First-principles data

We ran HSE06-D3(BJ)//r2SCAN+rVV10 on the reaction MoH(C5H5)2* + H2 → MoH2(C5H5)* + CpH on amorphous TiO2 carrying chemisorbed O-MoH(C5H5)2* (from MoCp2H2 + O-H*, H2 eliminated), 4.1 OH per nm² (1.46 nm² supercell) (remark: not checked against measurements; a lower path may exist; one patch of a glass that a learned potential made; the reference surface relaxed to a lower form; the surface rearranged as it relaxed) and found that its apparent barrier (transition state vs. separated reactants) is 1.55 eV.

We ran rev-vdW-DF2//r2SCAN+rVV10 on the reaction [C4H9S]* + TaCl5 → Cl* + [C4H9S]TaCl4 at a full inhibitor layer of butanethiol (bound by BuSH → C4H9S* + ½ H2; 5.7 per nm²) on clean (0001) surface of ruthenium (1.57 nm² supercell) (remark: not checked against measurements; from a constrained structure, not a true saddle; the top may be a constrained point on the way into the layer) and found that its apparent barrier (transition state vs. separated reactants) is 1.85 eV.

We ran rev-vdW-DF2//r2SCAN+rVV10 on the reaction MoCl5 → MoCl4* + Cl* at a full inhibitor layer of acetone (bound by acetone → C3H5O* + ½ H2; 3.4 per nm²) on pristine TiN(100) (1.78 nm² supercell) (remark: not checked against measurements; from a constrained structure, not a true saddle) and found that its apparent barrier (transition state vs. separated reactants) is -2.47 eV and its change in transition-state energy due to the inhibitor (inhibited − uninhibited, most favorable site on each) is 2.36 eV.

We ran r2SCAN+rVV10 on the reaction InCp → C5H4In* + H* (by C-H scission; InCp = (cyclopentadienyl)indium) at a full inhibitor layer of butanethiol (bound by BuSH → C4H9S* + ½ H2; 5.9 per nm²) on bare Mo(110) (1.54 nm² cell) (remark: not checked against measurements; the inhibitors move aside, over an unknown barrier; the top may be a constrained point on the way into the layer) and found that its apparent barrier (transition state vs. separated reactants) is 2.71 eV and its change in transition-state energy due to the inhibitor (inhibited − uninhibited, most favorable site on each) is 5.10 eV.

We ran optB88-vdW//r2SCAN+rVV10 on the reaction Ru(tmm)(CO)3 → Ru(tmm)(CO)2* + CO* (Ru(tmm)(CO)3 = tricarbonyl(trimethylenemethane)ruthenium) at a full inhibitor layer of 1,3-diisopropylimidazol-2-ylidene (bound by IiPr → IiPr*; 1.3 per nm²), less one molecule per cell, on clean (111) surface of copper (1.48 nm² supercell) (remark: not checked against measurements) and found that its apparent barrier (transition state vs. separated reactants) is -0.31 eV, its ΔE‡ (from the adsorbed state) is 0.24 eV, its change in transition-state energy due to the inhibitor (inhibited − uninhibited, most favorable site on each) is -0.27 eV and its reaction energy with the products still adsorbed, referenced to the separated reactants is -1.32 eV.

We ran r2SCAN+rVV10 on the reaction [C4H9S]* + MoCl5 → Cl* + [C4H9S]MoCl4 at a full inhibitor layer of butanethiol (bound by BuSH + NH2* → C4H9S* + NH3; 3.4 per nm²), less one molecule per cell, on Si(100)-(2×1), with one NH2 and one H on each dimer, and every NH2 on the same side of the row (1.18 nm² cell) (remark: not checked against measurements; an unconfirmed saddle) and found that its apparent barrier (transition state vs. separated reactants) is -0.09 eV and its ΔE‡ (from the adsorbed state) is 1.07 eV.

When the reaction [C4H9S]* + Ru(tmm)(CO)3 → [C4H9S]Ru(tmm)(CO)2* + CO (Ru(tmm)(CO)3 = tricarbonyl(trimethylenemethane)ruthenium) at a full inhibitor layer of butanethiol (bound by BuSH → C4H9S* + ½ H2; 6.1 per nm²) on clean (110) surface of tungsten (1.48 nm² supercell) is calculated with r2SCAN+rVV10 (remark: not checked against measurements; from a constrained structure, not a true saddle), the apparent barrier (transition state vs. separated reactants) is 8.12 eV and the ΔE‡ (from the adsorbed state) is 8.45 eV.

When the reaction HfCl4 → HfCl3* + Cl* at a full inhibitor layer of octylphosphonic acid (bound by OctPO3H2 + OH* → PC8H17O3* + H* + H2O; 5.0 per nm²) on amorphous HfO2 surface with an OH density of 6.7 nm⁻² (1.19 nm² supercell) is calculated with HSE06-D3(BJ)//r2SCAN+rVV10 (remark: not checked against measurements; from a constrained structure, not a true saddle; one patch of a glass that a learned potential made; the reference layer relaxed to a lower form), the apparent barrier (transition state vs. separated reactants) is 2.81 eV, the ΔE‡ (from the adsorbed state) is 3.23 eV and the change in transition-state energy due to the inhibitor (inhibited − uninhibited, most favorable site on each) is 5.18 eV.

We ran rev-vdW-DF2//r2SCAN+rVV10 on the reaction O-[C3H9Si]* + Hf(NMe2)4 → O-Hf(NMe2)3* + [C3H9Si]NMe2 (Hf(NMe2)4 = tetrakis(dimethylamido)hafnium) at a full inhibitor layer of (dimethylamino)trimethylsilane (bound by SiMe3(NMe2) + H* → SiC3H9* + C2H7N; 2.3 per nm²), less one molecule per cell, on hydroxylated rutile-type SnO2(110) with 4.7 μ1-OH and 4.7 μ2-OH per nm² (1.29 nm² supercell) (remark: not checked against measurements; from a constrained structure, not a true saddle; other bonds change too; sensitive to the slab's thickness) and found that its apparent barrier (transition state vs. separated reactants) is 2.02 eV and its ΔE‡ (from the adsorbed state) is 3.02 eV.

We ran r2SCAN+rVV10 on the reaction O-H* + SiMe2Cl2 → O-SiMe2Cl* + HCl (SiMe2Cl2 = dichlorodimethylsilane) on amorphous Al2O3 surface with an OH density of 7.2 nm⁻² (1.11 nm² supercell) (remark: this method missed its lab check on barriers; a lower path may exist; an adduct forms first, over the path's highest saddle; one patch of a glass that a learned potential made; the slab has a lower form) and found that its transition-state energy (relative to the separated reactants, after an earlier step) is -0.92 eV and its transition-state energy of an earlier step on adsorption (relative to the separated reactants) is -0.26 eV.

When the reaction [C9H21NO3Si]H* + Hf(NMe2)4 → [C9H21NO3Si]Hf(NMe2)3* + HNMe2 (Hf(NMe2)4 = tetrakis(dimethylamido)hafnium) at a full inhibitor layer of (3-aminopropyl)triethoxysilane (bound by APTES → SiC9H22NO3* + H*; 1.7 per nm²) on amorphous Si3N4 with 4.3 NH2 and 4.3 NH per nm² (1.16 nm² cell) is calculated with HSE06-D3(BJ)//r2SCAN+rVV10 (remark: not checked against measurements; an unconfirmed saddle; its edge-sharing tetrahedra may be unusually reactive; one patch of a glass that a learned potential made; the reference layer relaxed to a lower form; the slab has a lower form), the apparent barrier (transition state vs. separated reactants) is -0.13 eV and the ΔE‡ (from the adsorbed state) is 0.72 eV.

When the reaction MoO2Cl2 → MoO2Cl* + Cl* at a full inhibitor layer of butylphosphonic acid (bound by BuPO3H2 → PC4H10O3* + ½ H2; 4.8 per nm²) on bare Pt(111) (1.67 nm² cell) is calculated with optB88-vdW//r2SCAN+rVV10 (remark: not checked against measurements; from a constrained structure, not a true saddle; the top may be a constrained point on the way into the layer), the apparent barrier (transition state vs. separated reactants) is 0.94 eV and the change in transition-state energy due to the inhibitor (inhibited − uninhibited, most favorable site on each) is 2.05 eV.

When the reaction O-[C3H9Si]* + Cu(dmap)2 → O-Cu(dmap)* + [C3H9Si]dmap (Cu(dmap)2 = bis(1-dimethylamino-2-propoxo)copper) at a full inhibitor layer of (dimethylamino)trimethylsilane (bound by SiMe3(NMe2) + H* → SiC3H9* + C2H7N; 2.8 per nm²), less one molecule per cell, on amorphous SiO2 surface with an OH density of 4.1 nm⁻² (1.45 nm² supercell) is calculated with HSE06-D3(BJ)//r2SCAN+rVV10 (remark: not checked against measurements; an unconfirmed saddle; one patch of a glass that a learned potential made; the slab has a lower form), the apparent barrier (transition state vs. separated reactants) is 1.05 eV and the ΔE‡ (from the adsorbed state) is 2.18 eV.

When the reaction MoCl5 → MoCl4* + Cl* at a full inhibitor layer of butylphosphonic acid (bound by BuPO3H2 → PC4H10O3* + H*; 2.8 per nm²), less one molecule per cell, on native oxide of Co metal (wurtzite CoO(0001) model, 5.7 bridging OH groups per nm²) (1.40 nm² supercell) is calculated with optB88-vdW//r2SCAN+rVV10 (remark: not checked against measurements; from a constrained structure, not a true saddle; its electronic state is in doubt; this method nearly closes the oxide's gap), the apparent barrier (transition state vs. separated reactants) is -1.94 eV, the ΔE‡ (from the adsorbed state) is 0.09 eV and the change in transition-state energy due to the inhibitor (inhibited − uninhibited, most favorable site on each) is 2.02 eV.

When the reaction Ru(tmm)(CO)3 → Ru(tmm)(CO)2* + CO (Ru(tmm)(CO)3 = tricarbonyl(trimethylenemethane)ruthenium) at a full inhibitor layer of ethanol (bound by EtOH + OH* → C2H5O* + H2O; 3.4 per nm²) on amorphous MoO3 with 4.1 OH per nm² (a model of molybdenum's native oxide) (1.46 nm² cell) is calculated with r2SCAN+rVV10 (remark: not checked against measurements; from a constrained structure, not a true saddle; one patch of a glass that a learned potential made), the apparent barrier (transition state vs. separated reactants) is 1.09 eV, the ΔE‡ (from the adsorbed state) is 1.81 eV and the change in transition-state energy due to the inhibitor (inhibited − uninhibited, most favorable site on each) is 0.30 eV.

We ran rev-vdW-DF2//r2SCAN+rVV10 on the reaction MoCl5 → MoCl4* + Cl* at a full inhibitor layer of pyridine (bound by pyridine → C5H4N* + ½ H2; 5.2 per nm²) on bare c-TaN(100) (distorted) (1.54 nm² supercell) (remark: not checked against measurements; from a constrained structure, not a true saddle; its electronic state is in doubt; the ideal slab's distortion is peculiar to this cell; the reference layer relaxed to a lower form) and found that its apparent barrier (transition state vs. separated reactants) is -0.85 eV and its change in transition-state energy due to the inhibitor (inhibited − uninhibited, most favorable site on each) is 5.73 eV.

When the reaction Hf(NMe2)4 → C8H23HfN4* + H* (by C-H scission; Hf(NMe2)4 = tetrakis(dimethylamido)hafnium) at a full inhibitor layer of butanethiol (bound by BuSH → C4H9S* + H*; 4.4 per nm²) on bare NiSi(010), in the setting Pnma, whose b is the shortest axis (1.13 nm² cell) is calculated with optB88-vdW//r2SCAN+rVV10 (remark: not checked against measurements; the slab has a lower form), the apparent barrier (transition state vs. separated reactants) is 1.61 eV and the change in transition-state energy due to the inhibitor (inhibited − uninhibited, most favorable site on each) is 3.18 eV.

We ran optB88-vdW//r2SCAN+rVV10 on the reaction Ru(tmm)(CO)3 → C7H5O3Ru* + H* (by C-H scission; Ru(tmm)(CO)3 = tricarbonyl(trimethylenemethane)ruthenium) on clean (111) surface of rhodium (0.99 nm² supercell) (remark: r2SCAN+rVV10 missed its lab check on barriers; its electronic state is in doubt; other bonds change too; r2SCAN+rVV10's magnetism here may be an artefact) and found that its apparent barrier (transition state vs. separated reactants) is -2.65 eV and its largest barrier from a minimum on the path itself is 0.32 eV.